Computed values

Compound & Space group & Method & MAE per unit volume [MJ/m³] & E_MCA [meV per magnetic atom] \\
\hline
Al2Fe3La & P6/mmm & r2SCAN + SOC & 0.24 & 0.049 \\
wilhelmkleinite (ZnFe2As2O10H2) & - & r2SCAN + SOC & 0.10 & 0.062 \\
SnNiGdLi & F-43m & r2SCAN + SOC & -0.57 & -0.25 \\
BaCaNi3 & P3m1 & r2SCAN + SOC & 0.040 & 0.015 \\